Task: estimate the GGA-PBE result for orthorhombic AgBF$_{4}$ in Cmcm.
Answer: electron effective mass m* 0.63 m_e